Calculated properties

LiTaCoAl in F-43m, (110) surface, 12.5 Å film by PBEsol -> surface energy 2.37 J/m²